Calculated properties

Ne (P6_3/mmc, no. 194), at 1.5 GPa by PET-OMat-S+D3(BJ) (machine-learned potential) (remark: doubtful: it relaxed to a cell whose proportions differ from the given one's by over 8%) -> K_0 27 GPa [experiment: Ne (fcc, Fm-3m) at ambient pressure: bulk modulus = 1.1 GPa (0 K)]
CdHgS2 (P4/mmm, no. 123) by LDA -> K_0 92 GPa
Na2BrI (Imma, no. 74) by PBEsol -> K_0 19 GPa
C6H8F4Hg2N2 (P-1, no. 2) by HSE06+D3(BJ) -> K_0 27 GPa
VCuSn2 (P4/mmm) by PBEsol (remark: not the ground state; doubtful) -> K_0 109 GPa
MgB2SiN4 (I-42m, no. 121) by PBEsol -> K_0 264 GPa
SrNiF4 (Cmcm, no. 63) by MACE-MPA-0 (machine-learned potential) -> K_0 63 GPa
YInOSe2 (P4/nmm, no. 129) by MACE-MPA-0 (machine-learned potential) -> K_0 67 GPa
YIrAl6 (P4/mmm, no. 123) by SevenNet-0 (machine-learned potential) -> K_0 94 GPa
Sc2CrCo9 (P4/mmm, no. 123) by PET-OMat-S (machine-learned potential) -> K_0 124 GPa
Au7AgCoSn3 (Imm2) by PET-OMat-S (machine-learned potential) -> K_0 94 GPa
TiSiP (P4/nmm, no. 129) by SevenNet-l3i5 (machine-learned potential) -> K_0 153 GPa